DFT results

Formula, Symmetry, Functional, Electronic DOS in a window of about ±0.2 eV centered on the Fermi energy [states/eV per atom]
Ag4Cu, I4/mmm, HSE12, 0.213